bare cobalt(0001), tetrakis(dimethylamido)hafnium adsorbed on a full inhibitor layer of (dimethylamino)trimethylsilane (bound by SiMe3(NMe2) → SiC5H14N* + ½ H2; 2.0 per nm²), less one molecule per cell,, 1.47 nm² supercell / optB88-vdW//r2SCAN+rVV10 (remark: not checked against measurements) / molecular adsorption energy (negative if bound): -1.37 eV
hydroxylated monoclinic ZrO2(-111), with 4.5 bridging OH per nm², butanal adsorbed, 1.33 nm² cell / r2SCAN+rVV10 (remark: not checked against measurements; includes a rearrangement of the surface) / molecular adsorption energy (negative if bound): -1.24 eV
Ru(0001) precovered with one monolayer of H in threefold fcc hollows, (cyclopentadienyl)tris(dimethylamido)hafnium adsorbed, 1.01 nm² supercell / rev-vdW-DF2//r2SCAN+rVV10 (remark: not checked against measurements; a lower, reacted state exists) / molecular adsorption energy (negative if bound): -0.85 eV
a-SiO$_2$ with an OH site density of 4.1 sites/nm², bis(cyclopentadienyl)dimethylhafnium adsorbed on a full inhibitor layer of trimethoxy(propyl)silane (bound by Si(nPr)(OMe)3 + H* → SiC5H13O2* + CH4O; 2.8 per nm²), 1.45 nm² supercell / HSE06-D3(BJ)//r2SCAN+rVV10 (remark: not checked against measurements; one patch of a glass that a learned potential made; the slab has a lower form) / molecular adsorption energy (negative if bound): -0.64 eV
w-CoO(0001) with a bridging OH density of 5.7 × 10¹⁴ cm⁻² (Co native oxide model), MoO2Cl2 adsorbed, 1.40 nm² supercell / optB88-vdW//r2SCAN+rVV10 (remark: not checked against measurements; includes a rearrangement of the surface; this method nearly closes the oxide's gap) / molecular adsorption energy (negative if bound): -2.84 eV
amorphous MoO3 with 4.1 OH per nm² (a model of molybdenum's native oxide), (dimethylamino)trimethylsilane adsorbed, 1.46 nm² cell / HSE06-D3(BJ)//r2SCAN+rVV10 (remark: not checked against measurements; a lower, reacted state exists; an electron probably moves on adsorption; one patch of a glass that a learned potential made; the adsorbed molecule is an ion) / molecular adsorption energy (negative if bound): -0.69 eV
amorphous Al2O3 with 7.2 OH per nm², chlorotrimethylsilane adsorbed, 1.11 nm² cell / rev-vdW-DF2//r2SCAN+rVV10 (remark: not checked against measurements; one patch of a glass that a learned potential made; the slab has a lower form) / molecular adsorption energy (negative if bound): -0.66 eV
a-HfO$_2$ with an OH site density of 6.7 sites/nm², tetrakis(dimethylamido)hafnium adsorbed on a full inhibitor layer of methoxytrimethylsilane (bound by SiMe3(OMe) + H* → SiC3H9* + CH4O; 2.5 per nm²), less one molecule per cell,, 1.19 nm² supercell / ωB97M-V//r2SCAN+rVV10 (remark: not checked against measurements; one patch of a glass that a learned potential made) / molecular adsorption energy (negative if bound): -1.13 eV
bare copper(111), tetrakis(dimethylamido)zirconium adsorbed on a full inhibitor layer of acetic acid (bound by AcOH → C2H3O2* + ½ H2; 6.7 per nm²), less one molecule per cell,, 1.48 nm² supercell / optB88-vdW//r2SCAN+rVV10 (remark: not checked against measurements) / molecular adsorption energy (negative if bound): -0.99 eV
Cu$_2$O(100) surface bearing 5.6 bridging OH groups per nm², representing the native oxide of copper, RuO4 adsorbed, 1.43 nm² supercell / rev-vdW-DF2//r2SCAN+rVV10 (remark: not checked against measurements; an electron probably moves on adsorption; its electronic state is in doubt) / molecular adsorption energy (negative if bound): -1.49 eV
a-Si$_3$N$_4$ with 4.3 NH$_2$/nm² and 4.3 NH/nm², bis(ethylcyclopentadienyl)ruthenium adsorbed on a full inhibitor layer of acetylacetone (enol) (bound by Hacac + NH2* → C5H7O2* + NH3; 3.4 per nm²), 1.16 nm² supercell / HSE06-D3(BJ)//r2SCAN+rVV10 (remark: not checked against measurements; one patch of a glass that a learned potential made; the slab has a lower form) / molecular adsorption energy (negative if bound): -0.76 eV
bare tungsten(110), (cyclopentadienyl)trimethoxohafnium adsorbed on a full inhibitor layer of aniline (bound by aniline → C6H6N* + ½ H2; 2.0 per nm²), less one molecule per cell,, 1.48 nm² supercell / optB88-vdW//r2SCAN+rVV10 (remark: not checked against measurements) / molecular adsorption energy (negative if bound): -2.69 eV